## Ca1 Pd4 Sn2 (space group I4/mcm, No. 140)
r²SCAN results
atomic volume: 20 Å³ per atom

## S1 Sn1 Te1 (space group Imma, No. 74), neutral Va_Te, 36-atom supercell, elemental reference states
r2SCAN+rVV10 results
remark: doubtful: it includes the strain energy of another functional's geometry
energy of formation: 0.9 eV

## Au1 In1 Ni2(100) surface (space group I4̄m2, No. 119), t_film = 5.7 Å
GGA-PBEsol results
vacuum work function: 4.7 eV

## Ag3 Al1 Ga2 Se6 (space group I4̄, No. 82)
SCAN+rVV10 results
remark: doubtful: it includes the strain energy of another functional's geometry
ΔEf: -0.5 eV atom⁻¹

## Au1 Pd8 Sn6 (space group R3̄, No. 148), neutral Va_Sn, supercell size: 30 atoms
r²SCAN results
electronic DOS in a window of about ±0.4 eV centered on the Fermi energy: 0.401 states/eV per atom

## Cs2 Se4 Tl1 V1(001) surface (space group I4̄2m, No. 121), t_film = 11.5 Å
GGA-PBEsol results
surface energy γ: 0.2 J m-2

## barium silicide (BaSi₂) (space group P6/mmm, No. 191), neutral Baᵢ, Ba-rich case, periodic cell with 36 atoms
PET-OMat-S (machine-learned potential) results
energy of formation: 3.6 eV

## Bi1 Cu1 Se3 Sr1(010) surface (space group P2₁/m, No. 11), t_film = 6.1 Å
GGA-PBEsol results
ionisation energy: 4.5 eV

## Mn5 Nb1 V4 (space group P4/mmm, No. 123)
SevenNet-l3i5 (machine-learned potential) results
bulk modulus B0: 240 GPa

## Ba5 S3 Se1 Te1 (space group Cm, No. 8)
PET-OMAD-S (machine-learned potential) results
transverse sound velocity vt of the polycrystalline aggregate: 2.130 km/s
θD from elastic constants: 216.6 K

## orthorhombic beryllium silicon nitride(010) surface, t_film = 5.7 Å
HSE12s results
calculated VBM–CBM gap: 5.5 eV

## S8 Ti2 V1 Zr1 (space group P1̄, No. 2), neutral Va_Ti (site 1 of 2), 36-atom supercell, elemental reference states
HSE results
remark: doubtful: it includes the strain energy of another functional's geometry
energy of formation: 7.8 eV

## Co1 Ni2 Ru1(101̄0) surface (space group R3̄m, No. 166), t_film = 5.1 Å
GGA-PBEsol results
vacuum work function: 4.8 eV

## ZrTi2MoN2 (space group P2/m), B substituting for N (next to 4 Ti and 2 Zr), 1 in 8
r²SCAN results
electronic DOS in a window of about ±0.4 eV centered on the Fermi energy: 0.574 states/eV per atom

## Se2 Sn1 Ta1(112̄0) surface (space group P6̄m2, No. 187), t_film = 5.1 Å
GGA-PBEsol results
surface energy γ: 1.0 J m-2

## Al1 Ga1 N2(010) surface (space group Pna2₁, No. 33), t_film = 15.7 Å
revTPSS results
calculated smallest direct gap: 2.638 eV

## CaNb11Au4 (space group Immm), close pair
HSE results
electronic DOS in a window of about ±0.4 eV centered on the Fermi energy: 0.817 states/eV per atom

## Al1 Ga3 In6 P10 (space group Pm, No. 6)
PBE0-1/3 results
remark: doubtful: it includes the strain energy of another functional's geometry
alloy formation enthalpy from the R3m parent compounds In₃Al₂P₅ and In₃Ga₂P₅: 0.157 meV atom⁻¹

## Ca1 Sb1 Sn2 (space group P4/mmm, No. 123), neutral Va_Sn, 32-atom supercell, elemental reference states
HSE results
remark: doubtful: it includes the strain energy of another functional's geometry
energy of formation: 0.1 eV

## InAlO3 (space group R3), neutral In vacancy (3-fold site), 40-atom cell, from the pure elements
GGA-PBEsol results
energy of formation: 7.3 eV

## Ba2IrO3 (space group Immm)
GGA-PBEsol results
remark: without LO-TO splitting
highest Γ-point phonon frequency: 730 cm^-1

## calcium silicon nitride (CaSiN₂) (space group I4̄2d, No. 122), (110) facet, t_film = 9.2 Å
GGA-PBEsol results
surface energy γ: 1.6 J m-2

## L12 Ni₃Ge, Au_Ni, 16.7% Au doping
r2SCAN+SOC results
electronic DOS in a window of about ±0.4 eV centered on the Fermi energy: 0.559 states/eV per atom

## Ba1 Cr1 F6 In1 (space group P3m1, No. 156), Hg_In, substitution level 1/6
GGA-PBEsol results
remark: doubtful: the cells may be in different spin or electronic states, so their differences needn't come from the stated change
net spin magnetisation per cell: 17 Bohr magnetons